{"formula": "SrMg(SO4)2", "sg": "No. 148", "case": "evaluated at temperature T = 600 K", "xc": "r²SCAN", "cubic anharmonic force as a percentage of the harmonic force at classical thermal displacements": 17, "Γ_4ph as a percentage of Γ_total for heat-carrying phonons": 27, "wave-like tunneling share of κL in percent": 38}
{"formula": "melilite-type Ba2ZnGe2OS6", "xc": "r²SCAN", "remark": "signs depend on the cell's orientation", "bare electronic contribution to r63 [pm/V]": 0.29, "bare electronic contribution to r41 [pm/V]": 0.28}